Calculations on an isolated pair of neutral Xe and Au atoms (lowest electronic state found, spin-unrestricted) with scalar-relativistic r2SCAN yield an expectation value of S² (1.5 Å apart) of 0.76, an expectation value of S² (1.6 Å apart) of 0.76, an expectation value of S² (1.8 Å apart) of 0.76, an expectation value of S² (2 Å apart) of 0.76, an expectation value of S² (2.2 Å apart) of 0.76 and an expectation value of S² (2.4 Å apart) of 0.76.

With r2SCAN+rVV10, we obtain for a C atom (bonded to 2 H and 2 C) of intact adsorbed EtCOOH on bare Ir(111) (coverage 0.98 per nm²) a bond length C-H of 1.09 Å, a shortest bond length C-C of 1.50 Å, a longest bond length C-C of 1.52 Å and a height above the adsorbate-free surface's top heavy atom of 4.5 Å.

With rev-vdW-DF2, we obtain for dissociation of adsorbed SiCl3F into SiCl3* and F* on Si-terminated Mo3Si(110) (remark: not checked against measurements) a reaction energy (each species adsorbed separately) of -0.88 eV.

Calculations on an undercoordinated Si atom (two bonds to Si, one to O, one dangling) near the boundary between the Si(001) substrate and its HfO2-on-nitrided-SiO2 dielectric (0.4 Å into the Si from interface 4, the lower (001) face of Si against SiO2, Fermi level at the VBM of Si, against H2 molecules) with HSE06 (remark: one site in one model; not checked against measurements) yield a formation energy from the H-passivated site (charge +1) of 1.14 eV, a formation energy from the H-passivated site (charge 0) of 1.38 eV and a formation energy from the H-passivated site (charge -1) of 2.47 eV.

With rev-vdW-DF2, we obtain for the reaction Ti(N(CH3)2)2(NH2)(Cp)* + H* → Ti(N(CH3)2)(NH2)(Cp)* + HN(CH3)2* on N/Ti-terminated TiN(100) (remark: this method puts whole depositions too far uphill) a reaction energy (each species adsorbed separately) of -1.24 eV.

Calculations on the reaction O-H* + MoCl5 → O-MoCl4* + HCl at a full inhibitor layer of hexafluoroacetylacetone (enol) (bound by Hhfac + OH* → C5HO2F6* + H2O; 2.7 per nm²) on amorphous Al2O3 with 7.2 OH/nm² (1.11 nm² slab cell, gas phase at 10 Pa) with transition-state theory on optB88-vdW//r2SCAN+rVV10 (remark: not checked against measurements; one patch of a glass that a learned potential made; the slab has a lower form; with estimated vibrations) yield a Arrhenius activation energy of the reaction from the adsorbed state (400 °C) of 2.43 eV, a log10 of the rate constant of the reaction from the adsorbed state in s⁻¹ (400 °C) of -7.8, a log10 of the reverse rate constant in s⁻¹ (400 °C) of 9.5 and a log10 of the reaction probability per collision (400 °C) of -20.6.

With PBE0-D3(BJ)//ωB97X-D3(BJ), we obtain for the gas-phase dissociative electron attachment e⁻ + Hf(EtCp)(NMe2) → Hf(EtCp)⁻ + NMe2 (remark: not checked against measurements; a ground state's spin is unsure) a thermochemical threshold energy at 0 K of 3.29 eV.

With scalar-relativistic r2SCAN, we obtain for the selenium–cadmium neutral-atom pair in isolation (spin-polarized (unrestricted), lowest state found) an expectation value of S² (0.7 Å apart) of 0.59, an expectation value of S² (0.8 Å apart) of 0.00, an expectation value of S² (0.9 Å apart) of 0.00, an expectation value of S² (1 Å apart) of 0.00, an expectation value of S² (1.1 Å apart) of 0.00 and an expectation value of S² (1.2 Å apart) of 0.00.

Calculations on a C atom (bonded to 3 H and Al; one of 2 alike) of intact adsorbed AlMe2Cl on 4H-SiC(0001) with a monolayer of OH (one on each top Si site) (coverage 1.02 × 10¹⁴ cm⁻²) with HSE06 ΔSCF on r2SCAN+rVV10 geometries (remark: its lab check passed, but had no case like this; an idealized termination) yield a core-level C 1s binding energy (from the vacuum level of the adsorbate-free surface, calibrated to one measured line) of 287.60 eV and a core-level C 1s binding-energy shift (relative to the substrate's own line) of -0.25 eV.

With HSE06-D3(BJ)//r2SCAN+rVV10, we obtain for the reaction P (adatom) + Ge (top layer) → P (top layer) + Ge (adatom) (an adatom's exchange into the top layer) on clean Ge(001)-2×1 (2.56 nm² cell) (remark: not checked against measurements) a reaction energy of -0.06 eV.

Calculations on a surface Mo atom (bonded to 2 O and 10 Mo, and to O of the adsorbate; 1.1 Å below the adsorbate-free surface's top heavy atom) beside the adsorbed product of the step MeOH → OMe* + H* (MeOH dissociates at a bond to H) on 0.5 ML O(3-fold hollow)/Mo(110)-(2×1) (coverage 0.89 × 10¹⁴ cm⁻²) with PBEsol ΔSCF on r2SCAN+rVV10 geometries (remark: the product may have lower forms) yield a core-level Mo 3d5/2 binding energy (from the Fermi level, calibrated to one measured line) of 228.36 eV and a core-level Mo 3d5/2 binding-energy shift (relative to the substrate's own line) of 0.46 eV.

Calculations on the reaction [C2H2N3]* + MoCl5 → Cl* + [C2H2N3]MoCl4 at a full inhibitor layer of 1,2,4-triazole (bound by triazole + NH2* → C2H2N3* + NH3; 3.4 per nm²), less one molecule per cell, on non-crystalline Si3N4 with 4.3 surface NH2 and 4.3 surface NH per square nanometer (lateral cell area: 1.16 nm²) with optB88-vdW//r2SCAN+rVV10 (remark: not checked against measurements; its edge-sharing tetrahedra may be unusually reactive; one patch of a glass that a learned potential made; the slab has a lower form) yield a transition-state energy (relative to the separated reactants) of 0.23 eV, an activation barrier (from the adsorbed state) of 1.89 eV, a reaction energy (from the separated reactants to the adsorbed products) of -0.63 eV and a reaction energy (from the separated reactants to the separated products) of 0.30 eV.